Q: What does PET-MAD-S 1.6 (machine-learned potential) give for ScInN2 [P4/mmm]?
A: The bulk modulus is 195 GPa.

Task: estimate the DFT (PBE) result for orthorhombic Sc3Al2N5 [Immm, orthorhombic].
Answer: bulk modulus 213 GPa

Q: What does GFN1-xTB (tight binding) give for monoclinic Sn4Si3Ge5 [Cm, monoclinic]?
A: The bulk modulus is 68 GPa.

Q: What does PET-MAD-S 1.6 (machine-learned potential) give for ferroelectric LiTaO3 [R3c, rhombohedral]?
A: The bulk modulus is 127 GPa.
Experimentally, LiTaO3 (R3c) has a bulk modulus of 125.9 GPa (single crystal, 298 K, constant E, Reuss value from measured single-crystal elastic constants).

Task: estimate the PET-OMAD-S (machine-learned potential) result for monoclinic GaSc2AlB2N6 [Cm, monoclinic].
Answer: bulk modulus 166 GPa

Task: estimate the DFT-LDA result for rhombohedral KYF4 [R-3m, rhombohedral].
Answer: bulk modulus 66 GPa

Q: What does DFT (PBE) give for tetragonal Li2PdH4 [I4/mmm, tetragonal]?
A: The bulk modulus is 32 GPa.

Q: What does DFT (PBE) give for L12 AgPt3 [Pm-3m, cubic]?
A: The bulk modulus is 203 GPa.